{"compound": "bare ruthenium(0001)", "system": "reaction MoCp2H2 → C10H11Mo* + H* (by C-H scission; MoCp2H2 = bis(cyclopentadienyl)dihydridomolybdenum), 1.01 nm² cell", "method": "r²SCAN+rVV10", "remark": "not checked against measurements", "reaction energy to the adsorbed products, relative to the separated reactants [eV]": -4.02}
{"compound": "reduced-density amorphous InGaZnO4 (ρ = 4.75 g cm⁻³)", "system": "H atom (neighbours Ga at 1.56 Å (which has 3 O); nearest O at 2.65 and 2.73 Å) at interstitial H (charge -1; as H on metal; nearest metals Ga at 1.6 Å, Zn at 2.4 Å, Ga at 3.3 Å, Zn at 3.4 Å and Zn at 3.5 Å)", "method": "LAK on r²SCAN geometries", "remark": "such values missed their lab check, which had only other elements; a learned potential made the glass; usually not the lowest form at this charge", "C_Q(²H) [MHz]": 0.072, "electric-field-gradient (EFG) asymmetry η": 0.09}